Computed values

Within ωB97M-V/SMD//B3LYP-D4 with no outer waters, [Co(C2O4)2(H2O)2]⁻ in aqueous solution (octahedral, singlet, ligand bound by 4 carboxyl O; ligand, in any protonation state: oxalate) is found to have a lowest Co–O(carboxyl) Wiberg bond index of 0.38, a largest Wiberg bond index between Co and a carboxyl O of the ligand of 0.43 and a Wiberg bond index for Co–O(aqua) of 0.28.